HISS run on O vacancy with added H and F near the interface of amorphous SiO2 on amorphous InGaZnO4, 6.4 Å into the amorphous InGaZnO4 from interface 1 (remark: one site in one model; not checked against measurements) finished: binding energy vs. free H + free F atoms (bound if > 0), Fermi energy at the conduction-band minimum of a-InGaZnO4 = 7.78 eV
HISS run on O vacancy with added H and F near the interface of SiO2 on Si0.75Ge0.25(001) strained to Si, 0.3 Å into the Si0.75Ge0.25 from interface 1 (remark: one site in one model; not checked against measurements) finished: binding energy (positive if bound) w.r.t. free H and F atoms, total charge 0 before and after = 7.62 eV, binding energy (positive if bound) relative to a free H atom and a free F atom (Fermi level at the VBM of Si0.75Ge0.25) = 7.62 eV, binding energy (positive if bound) relative to a free H atom and a free F atom (Fermi level at mid-gap of Si0.75Ge0.25) = 7.62 eV, binding energy (positive if bound) relative to a free H atom and a free F atom (Fermi level at the CBM of Si0.75Ge0.25) = 7.62 eV
HSE06 run on an O vacancy with added H and F near the interface of amorphous Al2O3 on amorphous SiO2, 0.6 Å into the amorphous Al2O3 from interface 1 (remark: one site in one model; not checked against measurements) finished: binding energy (positive if bound) w.r.t. free H and F atoms, total charge 0 before and after = 7.62 eV, binding energy vs. free H + free F atoms (bound if > 0), Fermi energy at the conduction-band minimum of a-Al2O3 = 7.62 eV